Computed values

* Cu1 O48 Si23 (space group #5): r2SCAN meta-GGA bulk modulus K 38 GPa
* Al1 Cu48 Sn15 (space group #42): r2SCAN meta-GGA bulk modulus K 125 GPa
* Ru5 Sc4 Ta1 (space group #123): r2SCAN meta-GGA bulk modulus K 173 GPa
* InGaAsP (space group R3m): r2SCAN meta-GGA bulk modulus K 68 GPa
* Al1 N1 O1 Zn1 (space group #29): r2SCAN meta-GGA bulk modulus K 177 GPa
* magnesium gallium oxide (MgGa2O4) (space group #91): r2SCAN meta-GGA bulk modulus K 198 GPa; vs experimental value: MgGa2O4 (spinel, Fd-3m): bulk modulus = 192 GPa (single crystal, 298 K, derived from measured elastic stiffnesses)
* Al1 C3 La3 (space group #51): r2SCAN meta-GGA bulk modulus K 64 GPa
* In3 O6 V1 (space group #206): r2SCAN meta-GGA bulk modulus K 177 GPa
* B1 Ba3 O3 Sb1 (space group #194): r²SCAN+rVV10 bulk modulus K 50 GPa
* Al2 K7 Sb5 (space group #11): r²SCAN+rVV10 bulk modulus K 22 GPa
* W13Mo3 (space group Amm2): r2SCAN meta-GGA bulk modulus K 312 GPa
* Er2 In1 Pd3 (space group #164): r2SCAN meta-GGA bulk modulus K 111 GPa
* Ni1 O6 Pt3 (space group #65): r²SCAN+U bulk modulus K 222 GPa
* Ba7 F34 Fe7 (space group #12): r²SCAN+U bulk modulus K 57 GPa
* Hf1 N2 Zr2 (space group #164): r2SCAN meta-GGA bulk modulus K 197 GPa
* N2 Nb1 Rb1 (space group #61): r2SCAN meta-GGA bulk modulus K 51 GPa